First-principles data

cubic Pt-Al compound PtAl₂ (space group Fm3̄m, #225), C interstitial defect (Cᵢ), most stable site, C taken from diamond
functional: r2SCAN+rVV10 on rescaled r2SCAN geometries
remark: not checked against measurements; the lowest interstitial has a host atom off its site, which may take a high barrier to reach; in the undisturbed crystal it would dissolve less, bind to vacancies more strongly and perhaps move faster
solution energy without ZPE correction: 2.17 eV

added K atom in a-Ti₄₂Si₈N₅₀, relaxed from the largest voids, mean over sites
functional: PBEsol on r2SCAN geometries
remark: not checked against measurements; a learned potential made the glass
insertion energy relative to bulk K: 0.58 eV

trigonal W₂C (tungsten carbide) (space group P3̄1m, #162), In interstitial defect (Inᵢ)
functional: RPBE on r2SCAN geometries
remark: not checked against measurements
heat of solution of In from bulk indium: 8.01 eV

cubic Mo₃Si (molybdenum silicide) (space group Pm3̄n, #223), V_Mo–B complex, B next to 2 Si and 6 Mo, including the vacancy's formation, B taken from B2H6 with release of H2, removed Mo referred to the pure element
functional: r2SCAN+rVV10 on rescaled r2SCAN geometries
remark: not checked against measurements
solution energy without ZPE correction: 2.41 eV
energy of solution corrected for zero-point vibrations using r2SCAN frequencies: 2.04 eV

hexagonal HfB₂ (hafnium boride) (space group P6/mmm, #191), Nb-for-Hf substitution (NbHf)
functional: r2SCAN
remark: not checked against measurements; may not be converged with the cell's size
dissolution energy of Nb with elemental bulk Nb and Hf as reference states: 0.89 eV

cubic Au-Al compound AuAl₂ (space group Fm3̄m, #225), S interstitial defect (Sᵢ), most stable site, S takes a site of Au and pushes that atom out, S next to 4 Al, host Au displaced off the lattice sites, S taken from S2 gas
functional: r2SCAN+rVV10 on rescaled r2SCAN geometries
remark: not checked against measurements; the lowest interstitial has a host atom off its site, which may take a high barrier to reach; in the undisturbed crystal it would dissolve less, bind to vacancies more strongly and perhaps move faster
solution energy without ZPE correction: 0.89 eV
energy of solution corrected for zero-point vibrations using r2SCAN frequencies: 0.90 eV

TaN (space group P-6m2), interstitial Na
functional: optB86b-vdW on r2SCAN geometries
remark: not checked against measurements; a structure wasn't relaxed in its final electronic state
heat of solution of Na from bulk sodium: 10.81 eV

single Ni interstitial in borosilicate glass containing four B per 15 Si atoms, charge -1, Fermi level at mid-gap, mean over cells' lowest sites
functional: r2SCAN
remark: not checked against measurements; the glass is a bond-switching model
insertion energy relative to bulk Ni: 4.45 eV
formation energy with μ_Ni set to the energy of an isolated Ni atom: -0.14 eV

hexagonal Ta₂AlC (tantalum aluminum carbide) (space group P6₃/mmc, #194), Mn-for-Al substitution (MnAl)
functional: PBEsol on r2SCAN geometries
remark: not checked against measurements
dissolution energy of Mn with elemental bulk Mn and Al as reference states: 1.31 eV

Al₂SiO₅ glass, one Ne atom, at one cell's lowest site, centred 2.62 Å from the nearest atom of the undisturbed glass, closest contact Ne to O 2.66 Å
functional: r2SCAN+rVV10
remark: not checked against measurements; a learned potential made the glass
insertion energy (from the gas phase, negative when bound): -0.12 eV
solution-energy zero-point correction ΔE_ZPE: 0.02 eV

added Rh atom in a-TeO₂, charge 0, mean over cells' lowest sites
functional: DD-PBE0 on r2SCAN geometries
remark: not checked against measurements; a learned potential made the glass
formation energy with μ_Rh set to the energy of an isolated Rh atom: -3.41 eV

Ti2CN (space group I41/amd), F trapped at a vacancy of N, F next to 6 Ti, including the vacancy's formation, F taken from HF with release of H2, removed N referred to the pure element
functional: RPBE on rescaled r2SCAN geometries
remark: not checked against measurements
solution energy without ZPE correction: 1.44 eV
energy of solution corrected for zero-point vibrations using r2SCAN frequencies: 1.38 eV

trigonal Ta₂N (tantalum nitride) (space group P3̄1m, #162), Cr-for-Ta substitution (CrTa)
functional: r2SCAN
remark: not checked against measurements
dissolution energy of Cr with elemental bulk Cr and Ta as reference states: 1.40 eV

orthorhombic TiSi₂ (titanium silicide) (space group Cmcm, #63), Ag-for-Si substitution (AgSi), the lowest of the inequivalent sites, rich limits set by the pure elements or spontaneous vacancies, ignoring other compounds
functional: optB86b-vdW on r2SCAN geometries
remark: not checked against measurements
solution energy of Ag under Ti-rich conditions, relative to bulk Ag: -0.06 eV
solution energy of Ag under Si-rich conditions, relative to bulk Ag: 0.79 eV

cubic HfC (hafnium carbide) (space group Fm3̄m, #225), Mo interstitial defect (Moᵢ)
functional: PBEsol on r2SCAN geometries
remark: not checked against measurements
heat of solution of Mo from bulk molybdenum: 9.97 eV

cubic Ir-Al compound IrAl (space group Pm3̄m, #221), Cu-for-Ir substitution (CuIr)
functional: PBEsol on r2SCAN geometries
remark: not checked against measurements; may not be converged with the cell's size
dissolution energy of Cu with elemental bulk Cu and Ir as reference states: 1.15 eV

interstitial Bi atom in porous organosilicate glass (SiCOH) with two methyls per three Si atoms, charge +2, Fermi level at mid-gap, mean over cells' lowest sites
functional: DD-PBE0 on r2SCAN geometries
remark: not checked against measurements; the glass is a bond-switching model
formation energy with μ_Bi set to the energy of an isolated Bi atom: 1.96 eV

hexagonal VN (vanadium nitride) (space group P6̄m2, #187), Ni interstitial defect (Niᵢ)
functional: RPBE on r2SCAN geometries
remark: not checked against measurements
heat of solution of Ni from bulk nickel: 7.14 eV

cubic Rh-Al compound RhAl (space group Pm3̄m, #221), Na-for-Rh substitution (NaRh), rich limits set by the pure elements or spontaneous vacancies, ignoring other compounds
functional: PBEsol on r2SCAN geometries
remark: not checked against measurements
solution energy of Na under Rh-rich conditions, relative to bulk Na: 3.77 eV
solution energy of Na under Al-rich conditions, relative to bulk Na: 1.84 eV

added Nb atom in a-W₃₉Si₂₃N₃₈, relaxed from the largest voids, mean over sites
functional: RPBE on r2SCAN geometries
remark: not checked against measurements; a learned potential made the glass; the glass settled further at some sites; an estimate, as the glass settled further at some sites
insertion energy relative to bulk Nb: -0.69 eV

TiSi (space group Pnma), Sc on Si's site, rich limits set by the pure elements or spontaneous vacancies, ignoring other compounds
functional: r2SCAN
remark: not checked against measurements
solution energy of Sc under Ti-rich conditions, relative to bulk Sc: 1.94 eV
solution energy of Sc under Si-rich conditions, relative to bulk Sc: 3.55 eV

cubic TiC (titanium carbide) (space group Fm3̄m, #225), La-for-Ti substitution (LaTi), rich limits set by the pure elements or spontaneous vacancies, ignoring other compounds
functional: PBEsol on r2SCAN geometries
remark: not checked against measurements
solution energy of La under Ti-rich conditions, relative to bulk La: 6.09 eV
solution energy of La under C-rich conditions, relative to bulk La: 5.42 eV

one additional Ni atom in normal-density a-SiO₂ (bond-switching model), charge -1, Fermi level at mid-gap, mean over cells' lowest sites
functional: r2SCAN
remark: not checked against measurements; the glass is a bond-switching model
insertion energy relative to bulk Ni: 4.71 eV
formation energy with μ_Ni set to the energy of an isolated Ni atom: 0.12 eV

hexagonal Os (space group P6₃/mmc, #194), substitutional Li (LiOs)
functional: PBEsol on r2SCAN geometries
remark: not checked against measurements
heat of solution of Li from bulk lithium: 1.40 eV